| formula | space group | case | expt. | method | calculated band-gap energy [eV] |
|---|---|---|---|---|---|
| orthorhombic TiMo | Pmmn, no. 59 | - | - | HSE06 | 0.00 |
| hexagonal Hg3S2Se | P63mc, no. 186 | under 2 GPa pressure | - | optB86b-vdW | 0.00 |
| YPd2Sn2 | I4/mmm | - | - | HSE12 | 0.00 |
| cubic GaGe | F-43m, no. 216 | - | - | rSCAN | 0.00 |
| tetragonal AgGa2PSe2 | I-4m2, no. 119 | (001) in-plane biaxial strain of +1% | - | HSE06 | 1.26 |
| LiSeAsS | Cm | +1% biaxial strain in the (100) plane | - | MN12-SX | 1.08 |
| V2Sn3S6Se4 | P3m1 | +3% uniaxial strain along [11-20], other dimensions held | - | r2SCAN+D3(BJ) | 0.00 |
| CsK5As2 | P3m1 | on the lattice of CsK5P2 | - | r2SCAN | 0.47 |
| cubic ErZrCo2 | Fm-3m, no. 225 | (110) in-plane biaxial strain of +1.5% | - | HSE06 | 0.00 |
| C6H4S4 | P21/c | at 1.5 GPa | - | HSE06+D3(BJ) | 1.97 |
| tetragonal CoPd2Ni2 | I4mm, no. 107 | - | - | HSE12 | 0.00 |
| tetragonal TiCo8 | I4/mmm, no. 139 | -2.4% strain applied along the [001] axis | - | PBEsol+DMFT | 0.00 |
| L12 Fe3Ga | - | -1% strain applied along the [110] axis | - | PBEsol+DMFT | 0.00 |
| SnCl2 | P63mc | - | SnCl2 (Pnma): band gap = 3.9 eV | HISS | 3.50 |
| triclinic Rb2Al2Se3S | P1, no. 1 | under 3 GPa pressure | - | HSE06 | 4.09 |
| cubic perovskite PbZrO3 | - | - | - | TPSS | 2.44 |